{"formula": "Hf2CN", "sg": "P-3m1", "xc": "SevenNet-0 (machine-learned potential)", "formation energy per atom [eV atom⁻¹]": -1.35}
{"formula": "BN", "sg": "P-6m2", "expt.": "BN (phase not stated): formation enthalpy = -254.4 kJ/mol, or -1.318 eV/atom (298 K)", "xc": "rev-vdW-DF2", "formation energy per atom [eV atom⁻¹]": -1.37}
{"formula": "VMoCo4", "sg": "C2/m", "xc": "PET-OMat-S (machine-learned potential)", "formation energy per atom [eV atom⁻¹]": -0.01}
{"formula": "Si₅Ge₃", "sg": "P1", "xc": "GGA-PBE", "formation energy per atom [eV atom⁻¹]": 0.17}